Computed values

At the r2SCAN level, Cs2Tl3NpO6 (space group C2/m) shows an average net Bader charge per Cs atom of 0.84 e, an average net Bader charge per Tl atom of 0.68 e, an average net Bader charge per Np atom of 2.86 e and an average net Bader charge per O atom of -1.09 e.
At the r2SCAN level, the 193Ir Mössbauer resonance in Ca₃IrN₃ (space group Cmcm, no. 63) shows an iridium isomer shift referenced to metallic iridium of 1.63 mm/s.
According to r²SCAN+rVV10, ZrGeTeSe₃ (space group Cmc2₁, no. 36) has a hole effective mass along the c axis of 0.40 mₑ, a m_h* (∥ a) of 0.70 mₑ and a m_h* (∥ b) of 0.93 mₑ.
At the r2SCAN level, ZnV₂S₄ (space group Ima2, no. 46) shows an electron density-of-states effective mass of 7.5 mₑ, an effective conduction band density of states (300 K) of 5.2e+20 cm^-3, a splitting between the lowest CB and the next like-spin CB of 0.00 eV, an energy separation to the opposite-spin conduction band minimum of 0.01 eV, a hole eff. mass of 5.8 mₑ and a valence band DOS mass of 7.5 mₑ.
At the r2SCAN level, Zr₂Ni₂Sn (space group Cmmm, no. 65) shows a σ_abs/V for a small spherical nanoparticle in water at λ = 400–700 nm of 12 μm²/μm³ and a σ_abs/V for a small spherical nanoparticle in water at λ = 700–1350 nm of 5.7 μm²/μm³.
At the r2SCAN level, stannite copper cobalt tin selenide shows an abs(m_spin) on Co (SOC) of 2.27 Bohr magnetons.
At the r2SCAN level, Sr2NiAgAs2 (space group P-6m2) shows a total magnetic moment per atom of 0.02 μB per atom.
At the r2SCAN level, La₂Cu₃Si (space group Fmmm, no. 69) (remark: metallic, and in good metals electrons carry most of the heat) shows a K/G of 3.43, a longitudinal sound velocity v_L of 4.08 km s⁻¹, a sound velocity v_T (shear mode) of 1.87 km s⁻¹, a mean acoustic wave velocity of 2.11 km s⁻¹, a Debye temperature of 227 K and a minimum phonon thermal conductivity of 0.57 W/mK.
At the r²SCAN+rVV10 level, ScPSe2S2 (space group P-1) shows a single-crystal elastic constant C24 of -2.2 GPa, a single-crystal elastic constant C25 of 0.6 GPa, a single-crystal elastic constant C26 of 2.6 GPa, a single-crystal elastic constant C34 of 1.9 GPa, a single-crystal elastic constant C35 of 0.4 GPa and a single-crystal elastic constant C36 of 2.0 GPa.
According to r²SCAN+U, Sr₄CuMn₂O₉ (space group P1, no. 1) has a magnetization of 0.056 T.
According to r2SCAN, ordered Ga₀.₈₇₅Al₀.₁₂₅P (space group F-43m, no. 216) has a G of 56.9 GPa, a modulus of elasticity of 140 GPa, a Poisson ratio (ν) of 0.23, a mass per unit volume of 3.90 g/cm³, a hydrostatic bulk modulus of 88.0 GPa and an A_U of 0.42.
At the r2SCAN level, RaYbF₅ (space group C2/c, no. 15) shows an Yb 5d orbital occupancy per atom of 0.9, a band center ε_5d − E_VBM of occupied Yb states of -3.48 eV, an Yb 4f orbital occupancy per atom of 13, a band center ε_4f − E_VBM of occupied Yb states of -1.06 eV, a F 2p orbital occupancy per atom of 5.7 and a band center ε_2p − E_VBM of occupied F states of -2.63 eV.
At the r2SCAN level, Sc₃AuAl₃Si₂ (space group P-62m, no. 189) shows a L* (CIELAB colour) of 78, an a* (CIELAB colour) of -3, a CIELAB yellow-blue coordinate b* of 0.00 and a chroma (C*_ab) of 4.
According to r²SCAN+rVV10, Mg₂In₂Bi (space group P-1, no. 2) has a single-crystal elastic constant C11 of 68.7 GPa, a single-crystal elastic constant C12 of 39.1 GPa, a single-crystal elastic constant C13 of 36.5 GPa, a single-crystal elastic constant C22 of 55.8 GPa, a single-crystal elastic constant C23 of 46.2 GPa and a single-crystal elastic constant C33 of 46.9 GPa.
At the r²SCAN+rVV10 level, Sr3ScHf2As6 (space group C2/m) shows a mean imaginary dielectric constant ε₂ due to interband transitions at wavelengths of 800 to 2500 nm of 11.
According to r2SCAN, CuMgGe₂O₆ (space group C2/c, no. 15) has a bulk elastic modulus of 108 GPa.
According to r2SCAN, aluminum monoxycarbide (Al₂CO) (space group R-3m, no. 166) has a r2SCAN-calculated gap in the absence of spin-orbit effects of 1.21 eV.
At the r2SCAN level, LaNiGa (space group P21/c) shows a Ga 4s orbital occupancy per atom of 1.2, a centre of gravity of the occupied Ga 4s states with respect to the Fermi energy of -6.53 eV, a Ga 4p orbital occupancy per atom of 2.3 and a centre of gravity of the occupied Ga 4p states with respect to the Fermi energy of -2.14 eV.
At the r2SCAN level, MgPdPt₄As (space group P4/mmm, no. 123) shows a wavelength of the reflectance dip of 660 nm and a dip reflectivity R_dip of 59 %.
According to r2SCAN, Mg₃Pt₂Sn₂ (space group P6₃/mmc, no. 194) has a minimum Mg–Pt interatomic distance of 2.58 Å and a minimum Pt–Sn interatomic distance of 2.81 Å.
According to r2SCAN, Na₂RhP₂ (space group P4/mbm, no. 127) has a σ_abs/V for a small spherical nanoparticle in water at λ = 400–700 nm of 7.7 μm²/μm³ and a σ_abs/V for a small spherical nanoparticle in water at λ = 700–1350 nm of 8.7 μm²/μm³.
According to r²SCAN+rVV10, Cs₂PbCeSe₄ (space group P2/m, no. 10) has a V_zz at the Pb nucleus of 4.04 ×10²¹ V/m² and a (V_xx − V_yy)/V_zz at the Pb site of 0.21.
According to r2SCAN, Sr₂Pd₆BAs (space group R-3m, no. 166) has a mean Bader basin volume V_Bader of Sr of 18.1 Å³, a mean Bader basin volume V_Bader of Pd of 20.4 Å³, a mean Bader basin volume V_Bader of B of 6.5 Å³ and a mean Bader basin volume V_Bader of As of 20.2 Å³.
According to HSE06, RbKAsH (space group Cm, no. 8) has a calculated E_gap of 1.80 eV.